* NbRhCuIn (F-43m), (110) surface, 4.4 Å film: HSE (remark: doubtful) work function 4.2 eV
* Mn2FeGe(110) surface (F-43m, cubic), film thickness 10.0 Å: GGA-PBEsol (remark: doubtful) work function 4.7 eV
* NbRh2Al3, (110) film, about 8 Å thick (on the ordered crystal's own axes): BEEF-vdW work function 4.7 eV
* ZrTaC(110) surface (C2/m, monoclinic), film thickness 6.1 Å: SG4 work function 2.9 eV
* ZrPtSi(10-10) surface (P63mc, hexagonal), film thickness 7.3 Å: GGA-PBEsol work function 5.0 eV
* Ca3Mg2In3(010) surface (Immm, orthorhombic), film thickness 7.4 Å: HSE12s work function 3.3 eV
* Mg2PdSn2(001) surface (I41/amd, tetragonal), film thickness 9.8 Å: r2SCAN+D3(BJ)-ATM work function 4.0 eV
* EuPtGe3(100) surface (I4mm, tetragonal), film thickness 4.4 Å: GGA-PBEsol work function 4.3 eV
* MnNi2Zn (Fm-3m), (110) surface, 8.0 Å film: GGA-PBEsol work function 4.8 eV
* V6Au(10-10) surface (R-3, rhombohedral), film thickness 6.4 Å: GGA-PBEsol work function 4.4 eV
* DyAgPb (P63mc), (10-10) surface, 4.1 Å film: GGA-PBEsol work function 4.1 eV
* Nb2W5(0001) surface (R-3m, rhombohedral), film thickness 12.9 Å: mBEEF work function 4.2 eV